DFT results

compound	space group	case	functional	remark	net magnetic moment [μB per atom]
Cu2NiSe3 (copper nickel selenide)	P-6m2, hexagonal	-	r²SCAN	-	0.19
Co-Pt-Ni compound CoPt3Ni2	C2/m, monoclinic	-1.5% biaxial strain parallel to (001)	GGA-PBEsol	-	0.68
LiTi2Cr6O13 (lithium titanium chromium oxide)	R-3, rhombohedral	-	r²SCAN	-	0.86
WVSb2 (tungsten vanadium antimonide)	P-6m2, hexagonal	-	rSCAN	-	0.27
Cr-Fe-Pt compound CrFePt2	Pmmm, orthorhombic	-	r²SCAN	-	0.00
Sr2HfRuO6 (strontium hafnium ruthenium oxide)	I4/m, tetragonal	+2.4% uniaxial deformation along [100], cell otherwise fixed	GGA-PBEsol	-	0.20
RuPdGe (ruthenium palladium germanide)	P4/nmm, tetragonal	-	GGA-PBEsol	-	0.00
Pb2FeTaO6 (lead iron tantalate)	P4/mmm, tetragonal	-	GGA-PBEsol	not the ground state	0.36